Computed values

We ran r2SCAN+U on tetragonal CuCoCrO4 (P4122) (at 300 kelvin) and found that its 50% thermal conductivity accumulation frequency at 100 nm grain size is 131 1/cm and its 90% thermal conductivity accumulation frequency at 100 nm grain size is 318 1/cm.